First-principles data

SnGaBiO₅ (C2/c, no. 15) by r2SCAN meta-GGA => ΔE(VB1–VB2) 0.47 eV
Ho₂Te₄O₁₁ (C2/c, no. 15) by r2SCAN meta-GGA => ΔE(VB1–VB2) 0.14 eV
LiAuGa2Te4 (I-4) by r²SCAN+rVV10 => ΔE(VB1–VB2) 0.01 eV
ReSr₃H₇ (P6₃/mmc, no. 194) by r2SCAN meta-GGA => ΔE(VB1–VB2) 0.00 eV